When Nb3CN2 (space group Cm) is calculated with PBEsol+DMFT, the largest persistent d-electron local moment in the paramagnet is 0.073 Bohr magnetons, the maximum instantaneous local moment of a d shell is 1.625 Bohr magnetons and the m*/m_band is 1.083.